According to SevenNet-0 (machine-learned potential), ordered Cs$_{0.5}$Rb$_{0.5}$S [Imm2, #44] has a formation energy of -0.9 eV per atom. At the r2SCAN meta-GGA level, HfRhBi [F$\bar{4}$3m, #216] shows a formation energy of -0.7 eV per atom. At the r2SCAN meta-GGA level, V$_3$Mn$_6$ZnCd$_2$ [Cmmm, #65] (remark: doubtful) shows a formation energy of -0.1 eV per atom. At the HSE06 hybrid DFT level, monoclinic ordered RbK0.5Na0.5PtC2 [Cm] shows a formation energy of -0.1 eV per atom. According to DFT (PBEsol), Hf$_2$InO [R3m, #160] has a formation energy of -1.3 eV per atom. At the vdW-DF level, SrPdZn [P$\bar{6}$m2, #187] shows a formation energy of -0.7 eV per atom. At the DFT (PBEsol) level, RhNiAl$_2$ [Fm$\bar{3}$m, #225] shows a formation energy of -0.8 eV per atom. At the DFT (PBEsol) level, NbPt$_2$ [Fd$\bar{3}$m, #227] shows a formation energy of -0.3 eV per atom. According to MS-PBEl, Ta3NbMo2 [P4/mmm] has a formation energy of -0.1 eV per atom. According to DFT (PBEsol), Ag$_2$CdSiS$_2$Se$_2$ [Fmm2, #42] has a formation energy of -0.4 eV per atom. At the DFT (PBEsol) level, BaMgAu [P4/nmm, #129] shows a formation energy of -0.5 eV per atom. According to r2SCAN+SOC, Hf$_2$ZrAlC$_4$ [Pmmm, #47] has a formation energy of -0.6 eV per atom. According to r2SCAN+rVV10, AgNiIn3 [P3m1] has a formation energy of -0.1 eV per atom. At the rev-vdW-DF2 level, ordered AgMg$_{0.5}$Hg$_{0.5}$F$_3$ [R$\bar{3}$, #148] shows a formation energy of -1.9 eV per atom. At the HSE06 hybrid DFT level, Ga3Al2P2Bi3 [R3m] (remark: doubtful: it includes the strain energy of another functional's geometry) shows a formation energy of -0.1 eV per atom. At the optB88-vdW level, BaInAl$_2$Ge [Imm2, #44] (remark: doubtful: it includes the strain energy of another functional's geometry) shows a formation energy of -0.4 eV per atom. According to SevenNet-0 (machine-learned potential), IrAl$_2$ [Fm$\bar{3}$m, #225] has a formation energy of -0.7 eV per atom. According to PET-OMat-S (machine-learned potential), AuInSn2 [P4/mmm] has a formation energy of -0.1 eV per atom. At the mBEEF level, VWRhAg [Pmmm, #47] shows a formation energy of 0.2 eV per atom. According to optB86b-vdW, ordered ScNi$_4$Al$_{0.5}$In$_{0.5}$ [Immm, #71] (remark: doubtful: it includes the strain energy of another functional's geometry) has a formation energy of -0.4 eV per atom. At the DFT (PBEsol) level, ZnGeIn$_4$O$_8$ [R3m, #160] shows a formation energy of -1.4 eV per atom. At the r2SCAN+rVV10 level, Zr$_6$Sn$_2$O [P$\bar{3}$m1, #164] (remark: doubtful: it includes the strain energy of another functional's geometry) shows a formation energy of -1.0 eV per atom. According to r2SCAN meta-GGA, NiGa$_2$Se$_4$ [I$\bar{4}$, #82] (remark: doubtful: it includes the strain energy of another functional's geometry) has a formation energy of -0.5 eV per atom. According to r2SCAN meta-GGA, LuTi$_2$Mn$_3$ [P4/mmm, #123] (remark: doubtful) has a formation energy of -0.1 eV per atom.